crystal & case & theory & remark & result \\
\hline
aqueous cleavage of the Ge-F bond of [GeF5-F]²⁻ by water & 3 further explicit waters, in pure water, dissociative path & ωB97M-V/SMD//B3LYP-D4 & this method missed its lab check; in ωB97M-V/SMD it lies below a neighboring minimum, so is no barrier from that side; continuum solvation is poor at so high a charge & ΔG‡(TS2) with respect to the separated reactants for Ge–O bond formation at 25 °C 83.1 kJ/mol \\
the aqueous cleavage of the Si-H bond of SiHF2-H by HF2⁻ & 3 further explicit waters, etchant at 1 mol/L, associative path & PBE0-D3(BJ)/SMD//B3LYP-D4 & this method missed its lab check; in ωB97M-V/SMD it lies below a neighboring minimum, so is no barrier from that side & ΔG$_{TS2}$ (Si-F bond forming + H transfer, T = 25 °C, relative to the free reactants) 22.8 kJ/mol \\
the aqueous cleavage of the Ga-P bond of Ga(OH)2(H2O)-PH2 (a cluster model of GaP) by acid hydrolysis with H3O⁺ & 3 further explicit waters, etchant at 1 mol/L, hydrolysis & ωB97M-V/SMD//B3LYP-D4 & this method missed its lab check; in ωB97M-V/SMD it lies below a neighboring minimum, so is no barrier from that side; includes the metal's uptake of water; the metal may hold too few waters & ΔG(isolated reactants → transition state 2) for cleavage of the Ga–P bond at 25 °C -3.2 kJ/mol \\
Si–N bond cleavage in SiH$_2$(NH$_2$)-NHSiH$_3$ (H-rich nitride or polysilazane model cluster) via acidic hydrolysis with aqueous H$_3$O⁺ & 3 additional explicit water molecules, 1 M etchant, associative mechanism & ωB97M-V/SMD//B3LYP-D4 & this method missed its lab check; in ωB97M-V/SMD it lies below a neighboring minimum, so is no barrier from that side & G(TS2) − G(separated reactants) for H transfer at 25 °C -10.2 kJ/mol \\
Si–Si bond scission by aqueous OH⁻ in Si(SiH$_3$)(SnH$_3$)(OH)-SiH$_3$ (SiGeSn cluster model) & 3 additional explicit water molecules, 1 M etchant, associative mechanism & PBE0-D3(BJ)/SMD//B3LYP-D4 & this method missed its lab check; in ωB97M-V/SMD it lies below a neighboring minimum, so is no barrier from that side & Gibbs energy change from the separated reactants to transition state 2 (Si–Si bond scission) at 25 °C 25.7 kJ/mol \\
the aqueous cleavage of the Ge-O bond of GeCl3-OGeH3 (a cluster model of GeO2) by acid hydrolysis with H3O⁺ & 3 further explicit waters, etchant at 1 mol/L, associative path & r2SCAN-D4/SMD//B3LYP-D4 & this method missed its lab check; in ωB97M-V/SMD it lies below a neighboring minimum, so is no barrier from that side & G(TS2) − G(separated reactants) for H transfer at 25 °C 54.2 kJ/mol; Gibbs free energy change at 25 °C from the isolated reactants to the third transition state (transfer of hydrogen) 53.5 kJ/mol \\
NH$_3$-aided aqueous reaction of water with the SiO$_2$ model cluster SiF$_3$-OSiH$_3$ that breaks the Si–O bond & 3 additional explicit water molecules, 1 M etchant, associative mechanism & ωB97M-V/SMD//B3LYP-D4 & this method missed its lab check; in ωB97M-V/SMD it lies below a neighboring minimum, so is no barrier from that side & TS2 free energy vs. free reactants (2 H transfers, 25 °C) 5.4 kJ/mol; Gibbs energy change from the separated reactants to the fifth transition state (Si–O bond rupture) at 25 °C 1.1 kJ/mol \\
the aqueous cleavage of the Si-O bond of Si(CH2NH2)(OH)2-OSiH3 (a cluster model of a low-k film or a silane's monolayer) by HF with H3O⁺ & 3 further explicit waters, etchant at 1 mol/L, its parts already together, associative path & r2SCAN-D4/SMD//B3LYP-D4 & this method missed its lab check; in ωB97M-V/SMD it lies below a neighboring minimum, so is no barrier from that side & G(TS2) − G(separated reactants) for H transfer at 25 °C -59.5 kJ/mol \\
F⁻-induced Si-O bond rupture with NH$_4$⁺ present in the Si(OSiH$_3$)$_3$-OH cluster model of SiO$_2$ in aqueous media & microsolvated by 3 additional H2O, c(preassociated etchant) = 1 mol/L, associative path & PBE0-D3(BJ)/SMD//B3LYP-D4 & this method missed its lab check; in ωB97M-V/SMD it lies below a neighboring minimum, so is no barrier from that side; a structure keeps a stray imaginary mode & G(TS2) − G(separated reactants) for H transfer at 25 °C 47.2 kJ/mol \\
the aqueous cleavage of the Si-O bond of Si(OH)F2-OH by H3PO4 & 3 further explicit waters, etchant at 1 mol/L, associative path & ωB97M-V/SMD//B3LYP-D4 & this method missed its lab check; in ωB97M-V/SMD it lies below a neighboring minimum, so is no barrier from that side & G(TS2) − G(separated reactants) for H transfer at 25 °C 22.6 kJ/mol \\
the aqueous cleavage of the Ga-P bond of Ga(OH)2(H2O)-PH2 (a cluster model of GaP) by OH⁻ & 6 further explicit waters, etchant at 1 mol/L, hydrolysis & ωB97M-V/SMD//B3LYP-D4 & this method missed its lab check; in ωB97M-V/SMD it lies below a neighboring minimum, so is no barrier from that side; includes the metal's uptake of water; the metal may hold too few waters & G(TS2) − G(separated reactants) for H transfer at 25 °C 16.6 kJ/mol \\
hydrolytic Si–N scission by the acid H$_3$O⁺(aq) in a Si(NH$_2$)$_2$F-NHSiH$_3$ cluster representing silicon nitride & 4 additional explicit water molecules, 1 M etchant, associative mechanism & r2SCAN-D4/SMD//B3LYP-D4 & this method missed its lab check; in ωB97M-V/SMD it lies below a neighboring minimum, so is no barrier from that side & G(TS2) − G(separated reactants) for H transfer at 25 °C -31.7 kJ/mol \\
GaCl$_2$(H$_2$O)-SbH$_2$ + Br$_2$ reaction in water (Ga–Sb bond oxidation, cluster model of GaSb) & 3 additional explicit water molecules, 1 M etchant, stepwise oxidation & LC-ωPBE-D3(BJ)/SMD//B3LYP-D4 & this method missed its lab check; no saddle was found, so a constrained structure stands in for it; includes the metal's uptake of water; the metal may hold too few waters & ΔG‡(TS2) with respect to the separated reactants for Sb–Br bond formation at 25 °C -170.4 kJ/mol \\
Si–O bond cleavage in Si(OH)F$_2$-OSiH$_3$ (a cluster model of SiO$_2$) by F⁻ in aqueous solution & 2 additional explicit water molecules, 1 M etchant, associative mechanism & ωB97M-V/SMD//B3LYP-D4 & this method missed its lab check; in ωB97M-V/SMD it lies below a neighboring minimum, so is no barrier from that side & ΔG‡(TS2) with respect to the separated reactants for Si–O bond formation at 25 °C -0.4 kJ/mol \\
H$_3$PO$_4$-mediated aqueous Si–N bond hydrolysis in the Si(OSiH$_3$)$_2$(OH)-NHSiH$_3$ cluster model of SiO_xN_y & 3 additional explicit water molecules, 1 M etchant, associative mechanism & r2SCAN-D4/SMD//B3LYP-D4 & this method missed its lab check; in ωB97M-V/SMD it lies below a neighboring minimum, so is no barrier from that side & G(TS2) − G(separated reactants) for H transfer at 25 °C 26.7 kJ/mol; Gibbs free energy of TS3 (Si-N bond cleavage) relative to the separated reactants at 25 °C 25.1 kJ/mol \\
H$_3$PO$_4$-aided Si-N hydrolysis step in aqueous etching of hydrogen-rich nitride or polysilazane (cluster model SiH$_3$-NHSiH$_3$) & 3 additional explicit water molecules, 1 M etchant, associative mechanism & ωB97M-V/C-PCM//B3LYP-D4 & this method missed its lab check; in ωB97M-V/SMD it lies below a neighboring minimum, so is no barrier from that side & free energy of the second transition state (Si–N bond breaking and hydrogen transfer) with respect to the isolated reactants at 25 °C 25.2 kJ/mol \\
Si–N bond cleavage in SiH(NH$_2$)$_2$-NHSiH$_3$ (H-rich nitride or polysilazane model cluster) via acidic hydrolysis with aqueous H$_3$O⁺ & 3 additional explicit water molecules, 1 M etchant, associative mechanism & ωB97M-V/SMD//B3LYP-D4 & this method missed its lab check; in ωB97M-V/SMD it lies below a neighboring minimum, so is no barrier from that side & G(TS2) − G(separated reactants) for H transfer at 25 °C -17.3 kJ/mol; ΔG(separated reactants → TS3) at 25 °C with 2 H transfers in TS3 -7.8 kJ/mol \\
the aqueous cleavage of the Ge-Ge bond of GeH(GeH3)2-GeH3 (a cluster model of germanium) by water & 3 further explicit waters, in pure water, direct path with no adduct & PBE0-D3(BJ)/SMD//B3LYP-D4 & this method missed its lab check; in ωB97M-V/SMD it lies below a neighboring minimum, so is no barrier from that side & G(TS2) − G(separated reactants) for H transfer at 25 °C 154.0 kJ/mol; Gibbs free energy change at 25 °C from the isolated reactants to the third transition state (transfer of hydrogen) 149.2 kJ/mol \\
aqueous-phase Si–Cl cleavage through HF attack on a SiH(SiH$_3$)$_2$–Cl cluster representing silicon after halogen etching & 3 additional explicit water molecules, 1 M etchant, associative mechanism & r2SCAN-D4/SMD//B3LYP-D4 & this method missed its lab check; in ωB97M-V/SMD it lies below a neighboring minimum, so is no barrier from that side & free energy of the second transition state (Si–Cl bond breaking and hydrogen transfer) with respect to the isolated reactants at 25 °C -1.5 kJ/mol \\
H$_3$PO$_4$-aided aqueous reaction of water with the SiO$_2$ model cluster Si(OH)$_3$-OSiF$_3$ that breaks the Si–O bond & 3 additional explicit water molecules, 1 M etchant, associative mechanism & PBE0-D3(BJ)/SMD//B3LYP-D4 & this method missed its lab check; in ωB97M-V/SMD it lies below a neighboring minimum, so is no barrier from that side & G(TS2) − G(separated reactants) for H transfer at 25 °C 51.3 kJ/mol \\
wet chemical oxidation of the Ge-Si bond in SiGe (cluster model GeH(SiH$_3$)$_2$-SiH$_3$) by HO$_2$⁻ in water & 3 additional explicit water molecules, 1 M etchant, stepwise oxidation & LC-ωPBE-D3(BJ)/SMD//B3LYP-D4 & this method missed its lab check; no saddle was found, so a constrained structure stands in for it & ΔG(isolated reactants → transition state 2) for cleavage of the Ge–Si bond at 25 °C 41.2 kJ/mol \\
H$_3$PO$_4$-aided aqueous reaction of water with the SiO$_2$ model cluster Si(OH)$_2$F-OSi(OH)$_3$ that breaks the Si–O bond & 3 additional explicit water molecules, 1 M etchant, associative mechanism & LC-ωPBE-D3(BJ)/SMD//B3LYP-D4 & this method missed its lab check; in ωB97M-V/SMD it lies below a neighboring minimum, so is no barrier from that side & TS2 free energy vs. free reactants (2 H transfers, 25 °C) 44.0 kJ/mol; Gibbs free energy of TS3 (Si-O bond cleavage) relative to the separated reactants at 25 °C 50.9 kJ/mol \\
OH⁻-induced Ge–Ge cleavage of GeH$_2$F-GeH$_3$ in water (cluster model for Ge) & 3 additional explicit water molecules, 1 M etchant, associative mechanism & ωB97M-V/SMD//B3LYP-D4 & this method missed its lab check; no saddle was found, so a constrained structure stands in for it & Gibbs energy change from the separated reactants to transition state 2 (Ge–Ge bond scission) at 25 °C 64.8 kJ/mol \\
the aqueous cleavage of the Ge-Si bond of GeH2(SiH3)-SiH3 (a cluster model of SiGe) by water & 3 further explicit waters, in pure water, direct path with no adduct & DLPNO-CCSD(T)/CBS//B3LYP-D4 plus ωB97M-V/SMD solvation & this method missed its lab check; in ωB97M-V/SMD it lies below a neighboring minimum, so is no barrier from that side & TS2 free energy vs. free reactants (2 H transfers, 25 °C) 203.3 kJ/mol \\